DFT results

Calculations on polar orthorhombic (Pca21) Hf$_{0.5}$Zr$_{0.5}$O$_{2}$ with Ga on 12.5% of the cation sites and compensating vacancies on 3.12% of the O sites ((001) film biaxially strained by 0%, one Hf$_{14}$Zr$_{14}$Ga$_{4}$O$_{62}$ SQS, P reversal in 32 f.u., lowest path found, path unconstrained) with DFT (r2SCAN) (remark: not checked against measurements) yield a polarization switching barrier of 72.7 meV per formula unit.